K2BaCl4 (I-42d, #122) by GGA-PBE → density 2.78 g/cm³, energy above competing phases 26 meV/atom, cohesive energy 3.58 eV/atom
Ca3Al2N4 (C2/c, #15) by r²SCAN → density 3.21 g/cm³, energy above competing phases -10 meV/atom, cohesive energy 4.96 eV/atom; vs experiment: Ca3Al2N4 (monoclinic, second polymorph): density = 3.166 g/cm³ (single crystal, calculated from X-ray cell)
Cr2VO3(OH)3 (P2_12_12_1, #19) by r2SCAN+U+rVV10 → density 4.44 g/cm³, energy above competing phases -1 meV/atom
Ba3Ca3TlBi2F (Amm2, #38) by r2SCAN+rVV10 → density 5.61 g/cm³, cohesive energy 3.55 eV/atom